Calculated properties

Within transition-state theory on rev-vdW-DF2//r2SCAN+rVV10, the reaction C3H9Si* + H2 → C3H10Si + H* at a full inhibitor layer of (dimethylamino)trimethylsilane (bound by SiMe3(NMe2) + H* → SiC3H9* + C2H7N; 2.8 per nm²) on a-SiO2 slab with 4.1 surface OH per nm² (1.45 nm² surface unit cell, gas-phase pressure of 10 Pa) (remark: r2SCAN+rVV10 missed its lab check on layers' densities and losses; one patch of a glass that a learned potential made; the slab has a lower form) is found to have a Arrhenius activation energy of the reaction from the adsorbed state (250 °C) of 2.38 eV, a log10 of the rate constant of the reaction from the adsorbed state in s⁻¹ (250 °C) of -13.8, a log10 of the reverse rate constant in s⁻¹ (250 °C) of -2.8 and a log10 of the reaction probability per collision (250 °C) of -25.6. Within transition-state theory on optB88-vdW//r2SCAN+rVV10, the reaction HfCl4 → HfCl3* + Cl* at a full inhibitor layer of diethyl sulfide (bound by Et2S → C2H5S* + C2H5*; 2.5 per nm²) on clean Ru(0001) surface (1.57 nm² surface unit cell, gas-phase pressure of 10 Pa) (remark: not checked against measurements; the inhibitors move aside, over an unknown barrier; with estimated vibrations) is found to have a Arrhenius activation energy of the reaction from the adsorbed state (250 °C) of 0.75 eV, a log10 of the rate constant of the reaction from the adsorbed state in s⁻¹ (250 °C) of 5.8, a log10 of the reverse rate constant in s⁻¹ (250 °C) of 12.1 and a log10 of the forward rate per site in s⁻¹, ignoring the reverse reaction (250 °C) of 4.1.